Simulation summary

Compound	Symmetry	System	Method	Remark	Result
YHf4Fe5	P4/mmm, No. 123	-	r²SCAN	-	DOS near E_F (about ±0.2 eV) 0.240 states/eV per atom
CsAg2PS4	I-42m	-	GGA-PBEsol	-	ε(0) 9.7
C8H10N2O6	P1, No. 1	+1.2% uniaxial strain parallel to [100]	PET-MAD-S 1.6+D3(BJ) (machine-learned potential)	-	energy relative to the unstrained structure 0.061 meV per atom; uniaxial stress σ (positive in tension) 0.182 GPa
Sr2CrTaO6	P4/mcc, No. 124	-	r²SCAN	not the ground state	ΔH_f -3.14 eV atom⁻¹